{"compound": "orthorhombic Ba2Sn", "space_group": "Pnma", "system": "Y_Ba center, 4c (0.15, 0.25, 0.58)", "method": "r2SCAN with HSE06 band edges", "remark": "further charges may be stable", "ε(+/0) − Ev [eV]": 0.36, "Ec − ε(+/0) [eV]": 0.01}
{"compound": "monoclinic CuInSeS", "space_group": "Cc", "system": "N_S center", "method": "r2SCAN with HSE06 band edges", "ε(0/-) − Ev [eV]": 0.05, "Ec − ε(0/-) [eV]": 0.95}
{"compound": "trigonal TmAcWO6", "space_group": "P312", "system": "Mn_W center", "method": "r2SCAN with HSE06 band edges", "remark": "4f levels left out", "ε(2+/+) − Ev [eV]": 0.47, "Ec − ε(2+/+) [eV]": 4.21, "ε(+/0) − Ev [eV]": 1.03, "Ec − ε(+/0) [eV]": 3.65, "ε(0/-) − Ev [eV]": 1.44, "Ec − ε(0/-) [eV]": 3.24}
{"compound": "monoclinic HfO2", "system": "(N_O–Lu_Hf) defect complex", "method": "HSE06", "remark": "the host may rearrange around Lu_Hf–N_O(+1)", "ε(+/2-) − Ev [eV]": 2.05, "Ec − ε(+/2-) [eV]": 3.64}